We ran DD-RSH-CAM on Ba2Sb2O7 in Imma and found that its calculated smallest direct gap is 4.871 eV.
We ran HSE06+D3 on C₂H₆Zn in P2₁/c (P = 0.5 GPa) (remark: without LO-TO splitting) and found that its highest zone-center phonon is 3129 cm⁻¹.
We ran optPBE-vdW on manganese aluminum (MnAl) in Pm3̄m and found that its density of states within about 0.2 eV of the Fermi level is 1.096 states/eV per atom, its mean Fermi velocity is 2.521 10⁵ m/s, its spin polarisation near the Fermi level is -82.73 % and its largest spin moment on one atom is 1.849 μB. When MnAl (τ, P4/mmm) is measured, the ordered moment is 1.94 μB (for Mn).
We ran HSE06 on Al₂PSb in Pmc2₁ (P = 6 GPa) and found that its calculated band gap is 1.4 eV.
We ran PET-OMAD-S (machine-learned potential) on calcium gallate (CaGa₂O₄) in Fd3̄m and found that its lowest optical phonon at the zone centre (negative if imaginary) is 138.8 cm⁻¹, its mean lattice thermal conductivity at 300 K is 7.154 W/(m K) and its mean lattice thermal conductivity at 300 K with a single isotope of each element is 7.185 W/(m K).
We ran r²SCAN on MnCo₅Ni₂ in I4/mmm (in the unit cell of MnCo₅Pt₂) and found that its mean distance to the nearest neighbour is 2.612 Å and its mean distance from the Ni site to its 12 nearest neighbours is 2.612 Å.
We ran TASK on Mg2Zn2STe2Se in Pm and found that its electron effective mass is 0.24 electron masses.
We ran r2SCAN+SOC on Al₃B₂P₃Sb₂ in R3m (remark: doubtful: it includes the strain energy of another functional's geometry) and found that its formation energy is -0.1 eV per atom.
We ran SOGGA11 on Cu2In in I4/mmm and found that its density of states within about 0.2 eV of the Fermi level is 0.261 states/eV per atom and its mean Fermi velocity is 11.12 10⁵ m/s.
We ran PET-OMat-S (machine-learned potential) on La₂Ag₃Cu in Cm and found that its formation energy is -0.3 eV per atom.
When Fe₂RhAu in C2/m is calculated with PET-OMat-S (machine-learned potential), the volume is 14 Å³ per atom.
When WMoPt₄ in P4/mmm is calculated with HSE06, the density of states within about 0.4 eV of the Fermi level is 0.533 states/eV per atom.
When HfZr₃Ta₂N₆ in C2 is calculated with r²SCAN, the formation energy is -1.6 eV per atom.
We ran PBEsol on Ta₂WO₈ in Cm (biaxial ε_∥ = +2.25%, (001) plane) and found that its lattice constant a is 21.09 Å, its lattice constant b is 3.882 Å, its lattice constant c is 3.853 Å, its density is 7.094 g/cm³, its mean distance to the nearest neighbour is 1.919 Å and its strain normal to the (001) plane is -0.584 %.
We ran SevenNet-l3i5 (machine-learned potential) on HfPd3Zn2 in P4/mmm and found that its highest zone-centre vibration of the computed cell is 172.3 cm⁻¹.
When Sc₃TaO in Pm3̄m is calculated with r²SCAN, the volume is 17 Å³ per atom.